Calculated properties

r2SCAN+SOC run on CaMgNb2B8 (Immm) finished: formation energy = -0.55 eV per atom
GGA-PBEsol run on Zn5SeTe4 (No. 82) finished: formation energy = -0.45 eV per atom
MS-PBEl run on Mo2NbIr (No. 131) (remark: doubtful: it includes the strain energy of another functional's geometry) finished: formation energy = -0.21 eV per atom
r²SCAN run on SrCaMgPBi (No. 36) finished: formation energy = -1.09 eV per atom